DFT results

At the r2SCAN with semicore states level, an O atom (bonded to 2 Ga and 1 Zn at 1.83 to 1.92 Å) in amorphous InGaZnO4 with a low mass density of 5.24 g cm⁻³ (undefected host, quenched structure no. 2) (remark: such values missed their lab check; a learned potential made the glass) shows a C_Q(¹⁷O) of 5.40 MHz.
At the r2SCAN+rVV10 level, the ligand transfer O* + TiF4 → O-TiF3* + F*, which hands F to a top Hf atom (originally bonded to 6 O) on m-HfO2(-111), clean surface (simulation cell with a 1.31 nm² cross-section parallel to the surface) shows an equilibrium length of the newly formed F-Hf bond in the optimized product structure of 1.93 Å and an equilibrium length of the newly formed Ti-O bond in the optimized product structure of 1.76 Å.
According to optB88-vdW//r2SCAN+rVV10, the reaction O-H* + Mo(NMe2)4 → O-Mo(NMe2)3* + HNMe2 (Mo(NMe2)4 = tetrakis(dimethylamido)molybdenum) on amorphous Al2O3 with 7.2 OH per nm² (1.11 nm² cell) (remark: r2SCAN+rVV10 missed its lab check on barriers; a lower path may exist; a structure isn't fully relaxed; one patch of a glass that a learned potential made; the slab has a lower form) has an ETS relative to the separated reactants of -1.23 eV.
According to HSE06, N_O in amorphous In-Ga-Zn-O (In:Ga:Zn = 2:3:1) (O site, first coordination shell in the undefected structure: 2 Ga (1.83, 1.87 Å) + 1 In (2.16 Å)) (remark: a learned potential made the glass; not checked against measurements, and a related check on crystals missed; the RPA puts such levels lower in energy; one site in one model) has an E_CBM - E(+/-) of 1.14 eV.
According to HSE06 on r2SCAN geometries, an O atom (bonded to 4 Zn; 3.34 Å from the defect) at an O vacancy (charge 0; the missing O was bonded to 4 Zn; nearest metals Zn at 1.5 Å, Zn at 1.9 Å, Zn at 2.2 Å, Zn at 2.3 Å and Zn at 3.3 Å) in amorphous In-Zn-O with In:Zn = 1:3 (remark: such values missed their lab check; a learned potential made the glass; includes a lasting rearrangement of the glass) has a C_Q(¹⁷O) of -1.03 MHz.
At the ωB97M-V//PBE0-D3(BJ) level, the gas-phase reaction AlH2Cl → AlHCl + H (remark: not checked against measurements) shows a reaction enthalpy at 298 K of 356.1 kJ/mol.
According to LAK on r2SCAN geometries, an O atom (bonded to 2 In and 2 Zn; 3.47 Å from the defect) at interstitial H (charge +1; as a hydroxyl; nearest metals Zn at 2.3 Å, In at 2.4 Å, In at 2.5 Å, Zn at 2.6 Å and In at 3.0 Å) in non-crystalline In–Ga–Zn oxide with [In]:[Ga]:[Zn] = 5:1:6 (remark: such values missed their lab check; a learned potential made the glass) has a C_Q(¹⁷O) of -3.29 MHz.
According to HSE06 on r2SCAN geometries, a Zn atom (bonded to 3 O; to 4 O without the defect; 2.52 Å from the defect) at an O vacancy (charge +2; the missing O was bonded to 1 Ga and 2 Zn; nearest metals Zn at 2.4 Å, Zn at 2.5 Å, Ga at 3.0 Å, Zn at 3.6 Å and Zn at 3.6 Å) in non-crystalline In–Ga–Zn oxide with [In]:[Ga]:[Zn] = 1:1:2 (remark: such values missed their lab check; a learned potential made the glass) has a C_Q(⁶⁷Zn) of 48.8 MHz.
According to DD-PBE0, amorphous oxide of indium, tin and zinc, metal atomic ratio 1:1:1 (remark: a learned potential made the glass; not checked against measurements) has a high-frequency dielectric constant of 3.91.
According to harmonic transition-state theory on optB88-vdW//rev-vdW-DF2, the reaction CH2CC* → CHCC* + H* on Al-terminated Al3Ta(110) (remark: the same calculation in rev-vdW-DF2 missed its lab check on barriers) has a log10(kf/s⁻¹) at 200 °C of 1.7, a log10(kf/s⁻¹) at 300 °C of 3.7, a log10(kf/s⁻¹) at 400 °C of 5.1 and a log10 kb (s⁻¹ per site, unit coverages) at 300 °C of 1.9.
At the r2SCAN+rVV10 level, the etch step (*Ge)2(*GeH)GeF + HF(g) + NH3(g) → (*Ge)(*GeH)GeF2 + *GeH + NH3(g) (HF breaking the Ge-Ge back bond, with NH3 as the proton's relay) on dimerized Ge(100)-(2×1) with one terminal Ge-H bond per dimer atom (computational cell spanning 1.28 nm² in the surface plane) (remark: the saddle covers only a later part of the step) shows a lower-bound value of the transition structure's imaginary frequency of 744 1/cm.
At the PBEsol at r2SCAN's lattice level, C on N's site next to interstitial O in beta-Si3N4 (P63/m) (charge +1, Cs symmetry, local vibrational mode: the 2nd highest of 2, in a phonon gap) (remark: its lab check passed, but had no case like this) shows a ν_harm of 800 1/cm.
According to r2SCAN+rVV10//rev-vdW-DF2, the reaction Ru(dmbd)(CO)* → Ru(dmbd)* + CO* on Al-terminated RuAl(100) (dmbd: 2,3-dimethylbutadiene) (remark: the same calculation in rev-vdW-DF2 missed its lab check) has an ETS − EIS, with the adsorbed reactant as initial state of 2.10 eV.
At the PBE0-D3(BJ)//ωB97X-D3(BJ) level, the gas-phase dissociative electron attachment e⁻ + Mg(NMe2)(OH) → Mg(NMe2) + OH⁻ (remark: not checked against measurements) shows a thermochemical onset at 0 K of 2.83 eV.
According to scalar-relativistic r2SCAN, an isolated pair of neutral Te and Pt atoms (lowest electronic state found, head-on collision, by centre-of-mass energy) (remark: not checked against measurements) has a minimum interatomic separation R_min in a collision at 300 eV of 1.018 Å, a minimum interatomic separation R_min in a collision at 1000 eV of 0.765 Å and a minimum interatomic separation R_min in a collision at 3000 eV of 0.563 Å.
According to LAK on r2SCAN geometries, an O atom (bonded to 3 In and 1 Ga at 1.88 to 2.32 Å) in non-crystalline In–Ga–Zn oxide with [In]:[Ga]:[Zn] = 2:2:1 (undefected host, quenched structure no. 4) (remark: such values missed their lab check; a learned potential made the glass; the sign means little, as η is near 1) has a C_Q(¹⁷O) of 3.15 MHz.